With PBE0-D3(BJ), we obtain for the gas-phase reaction Ga(NEtMe)3 + HF → GaF(NEtMe)2 + HNEtMe (remark: not checked against measurements) a reaction enthalpy at 298 K of -65.0 kJ/mol and a reaction entropy at 298 K and 1 bar of 45 J/(mol K). Calculations on the intermediate in the aqueous oxidation of the Si-Ge bond of SiH2F-GeH3 (a cluster model of SiGe) by peracetic acid (3 further explicit waters, etchant at 1 mol/L, multistep oxidation; at this point: adduct) with B3LYP-D4/C-PCM yield a Si-Ge distance (bond to the leaving group) of 2.401 Å, a Si-O distance (new bond) of 1.962 Å and an angle between the new bond and the bond to the leaving group of 92 degrees. Calculations on Ni4 cluster adsorbed on the bare TiN(111) surface with Ti termination (lowest heaped or upright form) with PBEsol (remark: the slab's magnetism may be an artefact) yield a shortest Ni-Ni distance within the cluster of 2.27 Å, a shortest distance to a surface Ti atom of 2.35 Å, a net Bader charge on the cluster of -2.32 e, a net Hirshfeld spin moment on the cluster of 0.1 μB and an adhesion energy against the free cluster frozen in this shape (positive if bound) of 11.33 eV. With rev-vdW-DF2, we obtain for SiH3SiHSiH3* → SiH3SiH* + SiH3* on Si-terminated NbSi2(10-12) (remark: not checked against measurements) a reaction energy (each species adsorbed separately) of -0.60 eV. Calculations on an O atom (bonded to 1 In and 2 Ga; 3.79 Å from the defect) at an O vacancy (charge 0; the missing O was bonded to 3 In and 1 Ga; nearest metals Ga at 1.8 Å, In at 2.0 Å, In at 2.3 Å, In at 2.6 Å and Ga at 3.6 Å) in amorphous form of InGaZnO4 with LAK on r2SCAN geometries (remark: such values missed their lab check; a learned potential made the glass; it may ionize in a larger cell) yield a quadrupole coupling C_Q of ¹⁷O of 5.05 MHz. Calculations on an isolated pair of neutral Nb and Bi atoms (lowest electronic state found, positive if the Bi end is positive) with scalar-relativistic r2SCAN yield a dipole moment (0.4 Å apart) of -3.07 D, a dipole moment (0.45 Å apart) of -2.37 D, a dipole moment (0.5 Å apart) of -4.67 D, a dipole moment (0.6 Å apart) of -5.28 D, a dipole moment (0.7 Å apart) of -4.81 D and a dipole moment (0.8 Å apart) of -4.34 D. With HSE06-D3//r2SCAN+rVV10, we obtain for SiH3(NMe2) adsorbed on Si(100)-(2×1), with one H on each dimer atom (coverage 0.85 per nm², intact) (remark: not checked against measurements) an adsorption energy (negative if bound) of -0.49 eV. Calculations on substitutional O at the Ni site 0.3 Å below the Ni/Si-terminated NiSi(111) surface (axes b < a < c, O relaxes off the site) with rev-vdW-DF2 yield a height of O above the clean surface's top atoms of 0.97 Å, a displacement of O from the lattice site of 1.75 Å, a distance from O to the nearest Si of 1.68 Å, a Bader charge of O of -1.57 e and a largest displacement of a host atom of 0.66 Å. With transition-state theory with Eckart tunneling on PW6B95-D3(BJ)//ωB97X-D3(BJ), we obtain for the gas-phase reaction Hf(CH3O)(MeCp)2(CH3) + Si(OH)(NH2)3 → Hf(OSi(NH2)3)(MeCp)2(CH3) + CH3OH (second reactant: a molecular model of a silanol on nitride; surface modeled: silicon nitride) (remark: not checked against measurements; overstated, as the saddle lies below the reactants) a log10 of the rate constant in cm³ molecule⁻¹ s⁻¹ (100 °C, high-pressure limit) of -16.2, a log10 of the rate constant in cm³ molecule⁻¹ s⁻¹ (200 °C, high-pressure limit) of -16.5, a log10 of the rate constant in cm³ molecule⁻¹ s⁻¹ (300 °C, high-pressure limit) of -16.6 and a log10 of the rate constant in cm³ molecule⁻¹ s⁻¹ (400 °C, high-pressure limit) of -16.7. Calculations on 4H-SiC(0001) with 1 ML of OH atop Si, after OH-to-Cl exchange at 6.1 sites per nm² (0.98 nm² cell) with r2SCAN+rVV10 (remark: on the hexagonally stacked one of this polytype's two terraces; the starting surface has a lower form; this method missed its lab check on level shifts) yield a highest occupied level of the slab's upper half (relative to vacuum) of -6.54 eV and a lowest unoccupied level of the slab's upper half (relative to vacuum) of -3.77 eV. Calculations on 1/2[110](001) slip in aluminum nitride [F-43m] (between atomic planes 1.09 Å apart) with HSE06 on r2SCAN geometries (remark: not checked against measurements) yield a unstable stacking fault energy (relaxed only along the normal) of 5530 mJ/m². Calculations on HfCl4 adsorbed on a full inhibitor layer of methanesulfonic acid (bound by MeSO3H → CH3SO3* + ½ H2; 6.1 per nm²), less one molecule per cell, on clean (110) surface of tungsten (1.48 nm² cell) with transition-state theory on rev-vdW-DF2//r2SCAN+rVV10 (remark: not checked against measurements; with estimated vibrations) yield a Arrhenius activation energy of molecular desorption (250 °C) of 0.98 eV, a log10 of the rate constant of molecular desorption in s⁻¹ (150 °C) of 6.1, a log10 of the rate constant of molecular desorption in s⁻¹ (250 °C) of 8.4 and a log10 of the rate constant of molecular desorption in s⁻¹ (350 °C) of 9.9. With optB88-vdW//rev-vdW-DF2, we obtain for the reaction RuO(EtCp)* → RuO* + (EtCp)* on Ru(0001) (remark: this method puts whole depositions too far uphill) a reaction energy (each species adsorbed separately) of 0.04 eV. With r2SCAN+rVV10, we obtain for an unsupported (110) slab of rutile TiO2 (space group P42/mnm) containing 4 cation layers (at -2% biaxial strain, bare) (remark: not checked against measurements) a surface energy (mean of both faces, relative to the equally strained crystal) of 0.76 J/m2 and a magnitude of the difference between its faces' vacuum levels of 0.00 eV. With rev-vdW-DF2//r2SCAN+rVV10, we obtain for the removal of one surface atom as GaCl3(g) on reconstructed clean β-Ga2O3(010) surface after adsorption of 5.1 HCl molecules per nm² (1.37 nm² cell) (remark: not checked against measurements; a rebuilt layer, which a real surface needn't reach; an upper bound) a removal energy (at the easiest site found, with any ligands taken from the surface) of 3.57 eV. With PBE0-D3(BJ), we obtain for gaseous GeCl(NMe2)3 a Ge-Cl distance (centre to ligand) of 2.191 Å, a shortest Ge-N distance (centre to ligand) of 1.805 Å, a longest Ge-N distance (centre to ligand) of 1.818 Å, an intrinsic atomic orbital charge on the central Ge of 1.25 e and a Bader charge on the central Ge of 2.14 e. Calculations on rutile niobium dioxide (r2SCAN structure) with LAK + Boltzmann transport with a constant mean free path (remark: not checked against measurements; the lattice has imaginary phonons at 295 K in one or more functionals) yield a transverse orbital magnetoresistance Δρ/ρ (averaged over three axes, with field times mean free path at 100 T nm) of 0.20 %, a transverse orbital magnetoresistance Δρ/ρ (averaged over three axes, with field times mean free path at 1000 T nm) of 12 %, a longitudinal orbital magnetoresistance Δρ/ρ (averaged over three axes, with field times mean free path at 100 T nm) of 0.16 % and a longitudinal orbital magnetoresistance Δρ/ρ (averaged over three axes, with field times mean free path at 1000 T nm) of 7.5 %. Calculations on tin incorporated substitutionally at one site in the highest atomic plane of the stepped molybdenum (321) surface with r2SCAN+rVV10 on rescaled rev-vdW-DF2 geometries (remark: the same calculation in rev-vdW-DF2 missed its lab check on pure metals) yield a substitution energy (Sn taken from solid α-Sn, Mo returned to solid Mo) of -2.13 eV and a segregation energy (from the like site 4.0 Å deep, negative if this site is favored) of -2.75 eV. With LAK on r2SCAN geometries, we obtain for an O atom (bonded to 1 Ga and 2 Zn at 1.84 to 1.92 Å) in amorphous In-Ga-Zn oxide (In:Ga:Zn = 2:1:2) (defect-free, quenched sample 4) (remark: such values missed their lab check; a learned potential made the glass) a quadrupole coupling C_Q of ¹⁷O of 4.77 MHz. With r2SCAN, we obtain for an O vacancy in a sandwich of monoclinic ZrO2(010) between TiN(001) electrodes (4.6 Å from the electrode's outer plane at interface 1, in the monoclinic ZrO2, at a site bonded to 3 Zr, 9.2×10¹³ per cm²) (remark: one site in one model; includes another atom's leaving its site; not checked against measurements) a formation energy at the electrode's Fermi level (against O2 molecules) of 5.79 eV, a scavenging energy to move this site's O into the electrode (negative if favourable) (on an inner site of the electrode's N in its middle plane, which is pushed towards the interface or into it) of 7.27 eV, a scavenging energy to move this site's O into the electrode (negative if favourable) (in a vacancy of N that the electrode already has) of 1.21 eV and an energy to move this site's O to the nearer interface (negative if favourable) of 0.25 eV. Calculations on the reaction SiHOC(CH3)(CHC(CH3)(O))* → acac* + SiH* on Si-terminated PtSi(011) (axes b < a < c) (acac: acetylacetonate) with RPBE//rev-vdW-DF2 (remark: not checked against measurements) yield a reaction energy (each species adsorbed separately) of 0.34 eV. With HISS, we obtain for N occupying the oxygen site in amorphous 1:1:2 In-Ga-Zn oxide (at an O site originally bonded to Zn at 1.94 Å, Zn at 2.00 Å, In at 2.12 Å, Ga at 2.14 Å, Fermi level at the conduction band minimum, against ½N2 and ½O2) (remark: a learned potential made the glass; not checked against measurements, and a related check on crystals missed; one site in one model) a formation energy (charge +1) of 6.69 eV and a formation energy (charge -1) of 3.20 eV. Calculations on a Pca2_1 ZrO2 (100) slab in vacuum (6 cation layers) (polar axis c, with 1 H2O taken up on each face per 26 Å² cell) with one-shot HSE06 on r2SCAN+rVV10 orbitals and geometries (remark: not checked against measurements) yield an energy relative to the bulk monoclinic (P21/c) phase and free H2O at 0 K of 160.7 meV per cation and an energy of the crystal that it was cut from relative to the bulk monoclinic (P21/c) phase of 62.4 meV per cation. Calculations on gas-phase HOCH2CH2OH fragmenting into HOCHCH2OH and atomic hydrogen (parent molecule: ethylene glycol) with CCSD(T)//ωB97X-D3(BJ) (remark: not checked against measurements) yield a bond dissociation energy at 0 K of 4.02 eV. With HSE06 (partly with r2SCAN force constants) + T-matrix and Boltzmann transport, we obtain for an arsenic substitutional on indium in cubic indium phosphide [F-43m] (neutral, 1e20 defects/cm³) (remark: the same calculation in r2SCAN missed its lab check; from a small supercell, whose images affect the defect strongly) a lattice thermal conductivity at 300 K (with only the defect's mass change) of 53.8 W/(m K) and a lattice thermal conductivity at 300 K (with only the defect's force-constant change) of 19.4 W/(m K). With ωB97X-D3(BJ), we obtain for gaseous MoO(NH2)F3 a dipole moment of 4.47 D. Calculations on N occupying the oxygen site in amorphous 1:4:1 In-Ga-Zn oxide (at an O site originally bonded to Ga at 1.81 Å, Ga at 1.93 Å, Ga at 1.94 Å, Fermi level at the conduction band minimum, against ½N2 and ½O2) with r2SCAN (remark: a learned potential made the glass; not checked against measurements, and a related check on crystals missed; a single hole may be bound too weakly; one site in one model) yield a formation energy (charge 0) of 4.58 eV. Calculations on zinc in an interstitial position in α-silicon nitride with HSE06 (remark: a lower state may be missing; the host's gap may be too narrow; this method missed its lab check) yield a transition level above valence band (+2/+1) of 2.74 eV, a transition level below conduction band (+2/+1) of 3.39 eV, a transition level above valence band (+1/0) of 3.44 eV and a transition level below conduction band (+1/0) of 2.69 eV. Calculations on an oxygen–oxygen defect pair (O(i)–O(i)) in ferroelectric orthorhombic hafnium oxide (in its lowest form at each charge) with r2SCAN (remark: not checked against measurements) yield a transition level above valence band (+2/0) of 0.19 eV, a pressure coefficient of the transition level's height above the valence band (+2/0) of -15 meV/GPa and a pressure coefficient of the transition level's depth below the conduction band (+2/0) of 26 meV/GPa. Calculations on an O atom (bonded to 2 Ga and 1 Zn; 2.78 Å from the defect) at an O vacancy holding one H (charge -1; as H on metal; the missing O was bonded to 2 Ga and 2 Zn; nearest metals Ga at 1.4 Å, Ga at 1.7 Å, Ga at 2.1 Å, Ga at 3.0 Å and Ga at 3.6 Å) in non-crystalline Ga-Zn oxide of metal composition Ga:Zn = 5:1 with LAK on r2SCAN geometries (remark: such values missed their lab check; a learned potential made the glass; metals trap two of the electrons, and in HSE06 such forms are almost never as stable as charge +1) yield a quadrupole coupling C_Q of ¹⁷O of 3.70 MHz. With ωB97M-V//r2SCAN+rVV10, we obtain for MoO2Cl2 adsorbed on GaN(0001), with OH on three in four of the top Ga atoms and H2O on the rest (coverage 0.95 per nm², intact) (remark: not checked against measurements; the slab has an unscreened polarization field; the surface is metastable, as it has a lower form; a bond of the surface opens) an adsorption energy (negative if bound) of -1.20 eV. Calculations on a substrate-free layer, 0.44 nm thick, parallel to the (111) plane of rhodium [Fm-3m] (2 atomic layers) with PBEsol on rescaled r2SCAN geometries (remark: not checked against measurements; the relaxation wasn't fully converged) yield an excess energy over the bulk crystal (0 K) of 0.927 eV/atom and an excess energy per nominal surface area (0 K) of 2.40 J/m².